DFT results

We ran r²SCAN ΔSCF on HSE06 geometries on an O atom (bonded to 2 Si at 1.61 to 1.66 Å with an angle of 140°; 3.8 Å from the defect's centre; at the interface) at a Si dangling bond (backed by three Si, a centre of the Pb family) (charge 0; spin moment 1 μB; 1.6 Å into the Si from the interface) in a stack of SiO2 on Si(111) (model 2) (remark: atoms' shifts narrowly missed their lab check; one small model of the interface; the mean of any spin-split line) and found that its O 1s binding energy shift with respect to the same atom without the defect is -0.01 eV.

When an O atom (bonded to 1 In, 2 Ga and 1 Zn; 2.75 Å from the defect) at an O vacancy with one H 2.9 Å away (charge -1; as H on metal; the missing O was bonded to 1 In and 2 Ga; the metals nearest to the vacant site are Ga at 1.4 Å, Ga at 1.6 Å, In at 2.2 Å, Ga at 2.8 Å and Ga at 3.5 Å) in amorphous indium gallium zinc oxide with an atomic ratio of In:Ga:Zn = 2:3:1 is calculated with r²SCAN (remark: not checked against measurements; a learned potential made the glass; metals trap two of the electrons, and in HSE06 such forms are almost never as stable as charge +1; without the cell's charged background, about 0.2 eV higher per unit of positive charge; with the core hole its sign may differ), the initial-state O 1s binding energy relative to the average for oxygen in the defect-free film is 0.32 eV and the initial-state O 1s core-level binding energy shift relative to the same atom in the defect-free structure is -0.09 eV.

When a Ga atom (bonded to 4 O; 3.65 Å from the defect) at interstitial H (charge +1; as a hydroxyl; nearest metals Ga at 2.4 Å, Zn at 2.7 Å, In at 2.7 Å, Ga at 2.8 Å and In at 3.2 Å) in amorphous In-Ga-Zn oxide (In:Ga:Zn = 3:2:1) is calculated with LAK on r²SCAN geometries (remark: such values missed their lab check; a learned potential made the glass), the quadrupole interaction constant C_Q of the ⁷¹Ga nucleus is 12.8 MHz.

When an In atom (with a share of the trapped electrons; neighbours O at 2.18, 2.22 and 2.24 Å; H at 2.45 Å; nearest metal Zn at 2.98 Å; 1.72 Å from the defect) at an O vacancy holding one H (charge -1; as H on metal; the missing O was bonded to 2 In and 1 Zn; nearest metals In at 1.7 Å, Zn at 1.8 Å, In at 2.6 Å, Zn at 2.8 Å and In at 3.0 Å) in non-crystalline In-Zn oxide of metal composition In:Zn = 1:5 is calculated with r²SCAN (remark: such values missed their lab check, which had only other elements; a learned potential made the glass; it may ionize in a larger cell; metals trap two of the electrons, and in HSE06 such forms are almost never as stable as charge +1), the C_Q(¹¹⁵In) is -272 MHz and the η (EFG) is 0.44.